{"formula": "Tl2ZrI2Br4", "sg": "C2/m", "xc": "r2SCAN + SOC", "r2SCAN E_g w/ SOC [eV]": 2.32}
{"formula": "monoclinic BiMnSe2I", "sg": "C2/m, No. 12", "xc": "r2SCAN+rVV10", "hole effective mass along the a axis [m_e]": 0.60, "b-axis hole effective mass [m_e]": 0.74, "hole effective mass m_h* normal to the (001) plane [m_e]": 3.9}
{"formula": "orthorhombic ordered Sr0.5Ca1.5Si", "sg": "Pmc2_1, No. 26", "xc": "r²SCAN", "conduction-band density-of-states effective mass [m_e]": 0.38, "effective density of states at the conduction band edge at room temperature [cm⁻³]": 5.8e+18, "energy difference between the first and second conduction bands [eV]": 0.68, "effective mass of a hole (m*_h) [m_e]": 0.72, "m_dh* [m_e]": 1.3, "VB effective density of states at room temperature [cm⁻³]": 3.9e+19}
{"formula": "hexagonal Sc6IrP2", "sg": "P-62m, No. 189", "xc": "r²SCAN", "interband ε_2 at 0.5 eV": 52, "interband ε_2 at 0.75 eV": 36, "interband ε_2 at 1 eV": 24, "interband ε_2 at 1.25 eV": 26, "interband ε_2 at 1.5 eV": 27, "interband ε_2 at 2 eV": 12}
{"formula": "α-Sn", "xc": "r²SCAN", "ε_1 at 633 nm": 9.3, "imaginary part of the dielectric function at 633 nm": 14}
{"formula": "Cs3Ce3ThSe8", "sg": "R-3m", "xc": "r2SCAN+rVV10", "conduction-band density-of-states effective mass [m_e]": 3.4, "effective density of states at the conduction band edge at room temperature [cm⁻³]": 1.5e+20, "separation between the lowest conduction band and the next one of the same spin [eV]": 0.00, "E_CBM(opposite spin) − E_CBM [eV]": 0.03, "m_dh* [m_e]": 19, "VB effective density of states at room temperature [cm⁻³]": 2.1e+21}
{"formula": "monoclinic Sc2RhGe", "sg": "P2_1/m, No. 11", "xc": "r²SCAN", "remark": "metallic, and in good metals electrons carry most of the heat", "B/G": 2.44, "speed of longitudinal sound waves [km/s]": 5.11, "speed of sound (transverse waves) [km/s]": 2.63, "Debye velocity [km/s]": 2.95, "Debye temperature T_D [K]": 333, "κ_min [W/mK]": 0.83}
{"formula": "Sr3MgGe2O8", "sg": "C2/c", "xc": "r²SCAN", "elastic modulus c46 [GPa]": 8.6}
{"formula": "YSe2", "sg": "Immm", "xc": "r2SCAN+rVV10", "electron occupation of the 4d subshell per yttrium atom": 1.8, "electron occupation of the 4p subshell per selenium atom": 4.5, "normalized first moment of the occupied Se 4p projected density of states about the VBM [eV]": -2.55}
{"formula": "cubic RhH", "sg": "Fm-3m, No. 225", "xc": "r²SCAN", "G [GPa]": 90.6, "Young's modulus [GPa]": 242, "Poisson's ratio ν": 0.33, "theoretical density [g cm⁻³]": 10.6, "modulus of hydrostatic compression [GPa]": 242, "A_U": 0.14}
{"formula": "tetragonal Sr2Ir4SnAs3", "sg": "P-4m2, No. 115", "xc": "r²SCAN", "electron occupation of the 4s subshell per arsenic atom": 1.6, "mean energy of the filled arsenic 4s states measured from the Fermi level [eV]": -12.27, "electron occupation of the 4p subshell per arsenic atom": 3.6, "mean energy of the filled arsenic 4p states measured from the Fermi level [eV]": -4.81}
{"formula": "monoclinic Rb2Hg3Sn2S8", "sg": "P2_1/c, No. 14", "xc": "r2SCAN+rVV10", "conduction-band density-of-states effective mass [m_e]": 0.42, "effective density of states at the conduction band edge at room temperature [cm⁻³]": 6.8e+18, "energy difference between the first and second conduction bands [eV]": 0.52, "effective mass of a hole (m*_h) [m_e]": 5.2, "m_dh* [m_e]": 9.3, "VB effective density of states at room temperature [cm⁻³]": 7.1e+20}
{"formula": "tetragonal WNi9Ga2", "sg": "P4/mmm, No. 123", "xc": "r²SCAN", "W-5d N(E_F) per eV per W atom": 0.28, "Ni-3d N(E_F) per eV per Ni atom": 0.25, "Ga-4s N(E_F) per eV per Ga atom": 0.025, "Ga-4p N(E_F) per eV per Ga atom": 0.15}
{"formula": "cubic Y4Pd12Si", "sg": "Im-3m, No. 229", "xc": "r²SCAN", "plasma frequency ω_p [eV]": 2.39, "RMS Fermi velocity [×10⁵ m/s]": 4.62, "resistivity–mean free path product (ρλ) [×10⁻¹⁶ Ω m²]": 43.6}
{"formula": "tetragonal Fe3RuRh12", "sg": "P4/mmm, No. 123", "xc": "r²SCAN", "mean atoms-in-molecules (AIM) basin volume for Fe [Å³]": 9.9, "mean atoms-in-molecules (AIM) basin volume for Ru [Å³]": 13.3, "mean atoms-in-molecules (AIM) basin volume for Rh [Å³]": 14.4}
{"formula": "LaAcPa2O8", "sg": "I-4m2", "xc": "r²SCAN", "electron occupation of the 2p subshell per oxygen atom": 4.7, "normalized first moment of the occupied O 2p projected density of states about the VBM [eV]": -1.84}
{"formula": "monoclinic Ni4Cu2Zn3", "sg": "C2/m, No. 12", "xc": "r²SCAN", "ε_1 at 633 nm": -6.8, "imaginary part of the dielectric function at 633 nm": 15}
{"formula": "tetragonal V2MoGe", "sg": "P4_2/mmc, No. 131", "xc": "r²SCAN", "ε_1 at 633 nm": 4.7, "imaginary part of the dielectric function at 633 nm": 36}
{"formula": "monoclinic Ru2Rh3Pt4", "sg": "C2/m, No. 12", "xc": "r²SCAN", "N(E_F) with SOC [per eV per atom]": 1.18, "atomization energy per atom with SOC [eV atom⁻¹]": 5.43}
{"formula": "tetragonal Rb2TiBr4F2", "sg": "I4/mmm, No. 139", "xc": "r2SCAN+rVV10", "electron effective mass m* [m_e]": 2.80}
{"formula": "Ni3Cu", "sg": "Pmmn", "xc": "r²SCAN", "net magnetic moment μ [Bohr magnetons per atom]": 0.46}
{"formula": "Cs3Nb5O14", "sg": "P31m", "xc": "r2SCAN + SOC", "energy separation of the spin-split valence bands [meV]": 0.00, "conduction-electron spin splitting [meV]": 0.00}
{"formula": "monoclinic Sr2AgAu6Si", "sg": "C2/m, No. 12", "xc": "r²SCAN", "interband ε_2 at 0.5 eV": 71, "interband ε_2 at 0.75 eV": 54, "interband ε_2 at 1 eV": 36, "interband ε_2 at 1.25 eV": 27, "interband ε_2 at 1.5 eV": 22, "interband ε_2 at 2 eV": 13}
{"formula": "MnWMoO6", "sg": "Pc", "xc": "r2SCAN+U", "E_above_hull [meV per atom]": 68, "theoretical density [g cm⁻³]": 6.87}